First-principles data

Formula; Space group; Case; Method; Density of states within about 0.2 eV of the Fermi level [states/eV per atom]
PtTiSiP; P4/nmm; on the lattice of ZrPtSiP; DFT-LDA; 0.521